Simulation summary

At the r²SCAN level, KLiBaZnF6 in F-43m shows an E_f of -3.32 eV atom⁻¹.